First-principles data

IrNiCuAl₃ (P4mm)
functional: optB88-vdW
near-Fermi-level density of states (DOS, window half-width ≈ 0.2 eV): 0.262 states/eV per atom

InSb3N2As2 (P3m1)
functional: HSE06
calculated energy band gap: 0.48 eV

Pt2CuAl (Pmmm)
functional: PBEsol
ρ(300 K): 4.5 uOhm cm

yttrium niobate (Cmcm)
functional: MACE-MPA-0 (machine-learned potential)
bulk modulus: 47 GPa